Crystal, System, Theory, Remark, Q_Bader(O) [e]
interstitial oxygen in a stack of amorphous HfO₂ sandwiched between TiN(111) electrodes with 5.2 more O atoms per nm², "2.5 Å inside the electrode from interface 1, 8.6×10¹³ per cm²", DFT-HSE06, one site in one model; only metastable here; run without spin, -1.25